1. W3Ir (Pm-3n), on the lattice of Cr3Ir: HSE06 computed band gap 0.00 eV [observed: unstrained W3Ir (phase not stated): band gap 0 eV (a metal, no gap)]
2. ZnLa2 (P4/mmm): HSE06 computed band gap 0.00 eV
3. B5PAs2Sb2 (Imm2): HSE06 computed band gap 1.00 eV
4. Ba2ZnIn3 (Cm): r²SCAN computed band gap 0.00 eV
5. KNa2Au3SbP (R3m), -1.6% biaxial strain in the (0001) plane: rev-vdW-DF2 computed band gap 0.00 eV
6. BaCa2P2 (P-3m1), +1.5% uniaxial strain along [11-20]: PBEsol computed band gap 1.37 eV
7. Cs2AgTlF6 (Fm-3m): GW (G₀W₀@HSE06) computed band gap 3.72 eV
8. CdHg3Te4 (Amm2), +1.8% shear strain between [001] and [100]: PBEsol+D3(BJ) computed band gap 0.00 eV
9. ZrAuZn4 (P6/mmm), +1.6% biaxial strain in the (11-20) plane: HSE12s+SOC computed band gap 0.00 eV
10. Sb3GaAlAs5 (Cm): HSE06 computed band gap 0.00 eV
11. SrAuCuSi2 (F222): HSE06 computed band gap 0.00 eV
12. CsGeSbI6 (P312): PBEsol computed band gap 2.30 eV